crystal	space group	system	method	remark	result	observed
Nb4Fe2N	#227	-	DFT (r2SCAN)	-	V/N 14 A^3/atom	-
KGe3AsP2	Pmc21	-	r2SCAN+rVV10	-	formation energy -0.2 eV atom⁻¹	-
ZrMo2O8	#12	-	hybrid DFT (HSE06)	-	computed minimum direct energy gap 4.37 eV; computed band gap with SOC 4.21 eV	-
CsSiTe3	#9	-	DFT (r2SCAN)	-	mass per unit volume 4.47 g/cm³; decomposition energy (negative if stable) -9 meV/atom; E_coh per atom 3.02 eV atom⁻¹	CsSiTe3 (monoclinic): density 4.74 g/cm³ (calculated from X-ray cell)
La2Mn6Rh7TiO24	#1	-	hybrid DFT (HSE06)	-	computed bandgap 1.3 eV	-
AcPd2Al5(001) slab	#71	-	DFT (r2SCAN)	-	vacuum work function 3.3 eV	-
Ag2Ta4O11	#167	-	the study of doping limits (r2SCAN, against HSE06's band edges)	-	n-type doping limit below the conduction band minimum 2.11 eV	-
cubic LaAlO3	Pm-3m	-	HSE06 with spin-orbit coupling where it matters, over all directions	-	electron band mass 0.47 mₑ	-
Ti2NbMo2	R-3m	-	DFT (r2SCAN)	-	V/N 16 A^3/atom	-
Ge2Te3	#162	-	r2SCAN+D4	-	shear modulus μ 13 GPa; Young's modulus E 33 GPa	-
Ga2SiS	#122	-	DFT (r2SCAN)	-	computed minimum direct energy gap 1.85 eV	-
La5V3O7S6	Pmmn	-	r2SCAN+rVV10	the magnetic order is undecided	max. atomic moment 1.09 μ_B; net magnetization 0.13 T; magnetic energy difference ΔE = E_other − EFM (lowest-energy other order) 0.0 meV per magnetic atom	-
Zr2ON2	#12	-	DFT (r2SCAN)	-	formation energy -2.3 eV atom⁻¹	-
Sc3Mg4Al	#99	-	DFT (r2SCAN)	-	specific surface energy of the easiest face in its most favourable termination 1.02 J/m²	-
Ru2Ir(021) slab	#63	-	r2SCAN+rVV10	-	specific surface energy 3.7 J/m²	-
NaFe6Ge6	P6/mmm	(0001) surface, slab: large	the study of adsorption in BEEF-vdW (on RPBE's structures)	-	BEEF-vdW error estimate for E_ads(H) 0.05 eV; BEEF-vdW error estimate for E_ads(N) 0.23 eV; σ_BEEF-vdW(ΔE_ads(H) − ΔE_ads(N)) 0.21 eV	-
Rh2VSn(112) slab	#139	-	DFT (r2SCAN)	-	specific surface energy 1.5 J/m²	-
perovskite BaZrS3	Pnma	-	r2SCANh	-	V/N 25 A^3/atom	-
Zn15PtO16	Cm	-	DFT (r2SCAN)	-	max. atomic moment 0.95 μ_B; net magnetization 0.06 T	-
hexagonal BaCoO3(10-10) slab	-	-	DFT (r2SCAN)	-	specific surface energy 0.7 J/m²	-
Bi4Te3Se3	#160	-	r2SCAN+rVV10	-	shear modulus μ 19 GPa; Young's modulus E 48 GPa	-
B2 NiSi(221) slab	-	no spin	DFT (r2SCAN)	-	specific surface energy 0.5 J/m²	-
Mg5Zn6	#156	-	DFT (r2SCAN)	-	V/N 17 A^3/atom	-
In2Te2Se	Cc	-	a fit to the RPA's screening (on r2SCAN's bands)	-	screening parameter μ 1.14 Å⁻¹	-